When the reaction Mo(CH3NCH2)* → Mo* + CH3NCH2* on Si-terminated Mo3Si(110) is calculated with rev-vdW-DF2 (remark: this method puts whole depositions too far uphill), the reaction energy (each species adsorbed separately) is 0.45 eV.
We ran transition-state theory on optB88-vdW//r²SCAN+rVV10 on the reaction Mo(cht)(CO)3 → Mo(cht)(CO)2* + CO (Mo(cht)(CO)3 = tricarbonyl(cycloheptatriene)molybdenum) on β-Si3N4(0001) with 6.0 OH and 6.0 NH per nm² (1.50 nm² cell, gas at 10 Pa) (remark: r2SCAN+rVV10 missed its lab check on sticking probabilities; a higher saddle may lie on the way; the slab has a lower form) and found that its log10 of the net rate per site in s⁻¹, ignoring competing reactions (150 °C) is -9.0, its log10 of the net rate per site in s⁻¹, ignoring competing reactions (250 °C) is -7.6, its log10 of the net rate per site in s⁻¹, ignoring competing reactions (350 °C) is -6.7 and its log10 of the net rate per site in s⁻¹, ignoring competing reactions (450 °C) is -5.9.
When CF$_3$COOH adsorbed on H-terminated Si(100)-(2×1) with one H per dimer atom (adsorbed without dissociation, 0.85/nm²) is calculated with r²SCAN+rVV10 (remark: at best metastable, as a reacted form is lower in r2SCAN+rVV10), the deformation energy of the surface is 0.03 eV, the deformation energy of the adsorbate is 0.03 eV, the interaction energy of the deformed adsorbate and surface is -0.40 eV and the nonlocal dispersion term of the adsorption energy is -0.22 eV.
We ran LAK ΔSCF on r²SCAN geometries on a Ga atom (with a share of the trapped electrons; neighbours O at 1.82, 1.89 and 1.90 Å; nearest metal Zn at 2.41 Å; 2.09 Å from the defect) at an O vacancy holding one H (charge -1; as H on metal; the missing O was bonded to 2 Ga and 2 Zn; nearest metals Zn at 1.9 Å, Ga at 2.1 Å, Ga at 2.1 Å, Zn at 2.2 Å and Zn at 3.2 Å) in amorphous Ga-Zn mixed oxide with a molar Ga-to-Zn ratio of 1:1 (remark: not checked against measurements; a learned potential made the glass; metals trap two of the electrons, and in HSE06 such forms are almost never as stable as charge +1; without the cell's charged background, about 0.2 eV higher per unit of positive charge) and found that its core-level Ga 2p binding-energy shift (relative to its element's mean in the defect-free film) is -1.18 eV.